First-principles data

SnGe6C in P3m1
functional: DFT (r2SCAN)
D_calc: 5.569 g/cm³
average distance from each atom to its closest neighbor: 2.301 Å
a-axis lattice constant: 3.896 Å
c-axis lattice parameter: 12.85 Å
⟨d⟩ from the C site to its 4 NNs: 2.259 Å

indium monotelluride (InTe) in #12
functional: PBE+D3(BJ)
D_calc: 6.609 g/cm³
average distance from each atom to its closest neighbor: 2.878 Å
a-axis lattice constant: 12.38 Å
unit-cell parameter b: 4.454 Å
c-axis lattice parameter: 4.705 Å
cell angle beta (conventional cell): 110.1 °
observed: InTe (I4/mcm): density = 6.29 g/cm³ (298 K)

ScYN2 in #123
functional: DFT (PBEsol)
D_calc: 5.232 g/cm³
average distance from each atom to its closest neighbor: 2.337 Å
a-axis lattice constant: 3.315 Å
c-axis lattice parameter: 4.675 Å
⟨d⟩ from the Sc site to its 6 NNs: 2.342 Å

KNbO3 in Pm-3m, at 6 GPa
functional: DFT (PBEsol)
D_calc: 4.860 g/cm³
average distance from each atom to its closest neighbor: 2.137 Å
⟨d⟩ from the K site to its 3 NNs: 2.791 Å
observed: KNbO3 (cubic perovskite, Pm-3m) at ambient pressure: density = 4.634 g/cm³ (calculated from crystal structure)

Zr2HfO6 in P-3m1
functional: DFT (PBE)
D_calc: 7.603 g/cm³
average distance from each atom to its closest neighbor: 2.205 Å
a-axis lattice constant: 3.610 Å
c-axis lattice parameter: 8.844 Å
⟨d⟩ from the Hf site to its 8 NNs: 2.203 Å

Mn3PtF8 in #111
functional: DFT (PBEsol)
D_calc: 5.852 g/cm³
average distance from each atom to its closest neighbor: 2.112 Å
a-axis lattice constant: 5.141 Å
c-axis lattice parameter: 5.495 Å
⟨d⟩ from the Pt site to its 4 NNs: 2.176 Å

ordered Ta0.4Nb0.6P in #71
functional: DFT (r2SCAN)
D_calc: 8.076 g/cm³
average distance from each atom to its closest neighbor: 2.470 Å
a-axis lattice constant: 3.525 Å
unit-cell parameter b: 4.981 Å
c-axis lattice parameter: 18.63 Å
⟨d⟩ from the P site to its 6 NNs: 2.551 Å

CdIn2SiO6 in P-6m2
functional: DFT (r2SCAN)
D_calc: 6.106 g/cm³
average distance from each atom to its closest neighbor: 1.932 Å
a-axis lattice constant: 3.457 Å
c-axis lattice parameter: 12.24 Å
⟨d⟩ from the Si site to its 5 NNs: 1.851 Å

PtSiCSn in #156
functional: rev-vdW-DF2
D_calc: 8.942 g/cm³
average distance from each atom to its closest neighbor: 2.148 Å
a-axis lattice constant: 3.292 Å
c-axis lattice parameter: 14.01 Å
avg. 1NN shell distance (Pt site): 2.896 Å

Nb2Si3C3Sn2 in #156
functional: rVV10
D_calc: 5.704 g/cm³
average distance from each atom to its closest neighbor: 2.166 Å
a-axis lattice constant: 3.173 Å
c-axis lattice parameter: 18.15 Å
avg. 1NN shell distance (Nb site): 2.733 Å

Pr3ZnC in #221
functional: DFT (PBE)
D_calc: 6.719 g/cm³
average distance from each atom to its closest neighbor: 2.697 Å
a-axis lattice constant: 4.981 Å
⟨d⟩ from the Zn site to its 12 NNs: 3.522 Å

fcc iron
functional: DFT (PBE)
remark: not the ground state; doubtful
D_calc: 8.786 g/cm³
observed: density = 7.65 g/cm³ (γ, fcc, high-temperature phase)